Calculated properties

* thermal ALD of Rh on Rh(100) from Rh(cod)Cp, then O3, doses: 10 Pa for 2 s then 100 Pa for 10 s, with 5 s purges, cod: 1,5-cyclooctadiene: a mean-field microkinetic model on rev-vdW-DF2 (worse than guessing on published processes) (remark: this model missed its lab check; the model has no sink for the precursor's carbon, so any that stays limits growth; no sign that the precursor is stable; saturation is unsure, as dense layers rebuild the surface; the precursor may go on decomposing, so the real window may end far lower; the film may be impure) top of the ALD temperature window over a 50 to 400 °C sweep 400 °C
* thermal ALD of Ru on Ru(101̄5) using Ru(DMPD)(EtCp) followed by O₂, doses: 10 Pa for 2 s then 100 Pa for 10 s, with 5 s purges, dmpd: 2,4-dimethylpentadienyl: a mean-field microkinetic model on optB88-vdW//rev-vdW-DF2 (worse than guessing on published processes) (remark: this model missed its lab check; every site acts as a step edge in the model; the precursor already loosens a ligand as it lands; the model has no sink for the precursor's carbon, so any that stays limits growth; no sign that the precursor is stable; saturation is unsure, as dense layers rebuild the surface) top of the ALD temperature window over a 50 to 400 °C sweep 400 °C
* thermal atomic layer deposition of Pt on Pt(111) using (MeCp)PtMe3 followed by N₂H₄, doses: 10 Pa for 2 s then 100 Pa for 10 s, with 5 s purges: a mean-field microkinetic model on rev-vdW-DF2 (worse than guessing on published processes) (remark: this model missed its lab check; the model has no sink for the precursor's carbon, so any that stays limits growth; no sign that the precursor is stable; rests on which adsorbates are assumed to crowd each other; the precursor may go on decomposing, so the real window may end far lower; the film may be impure) top of the ALD temperature window over a 50 to 400 °C sweep 400 °C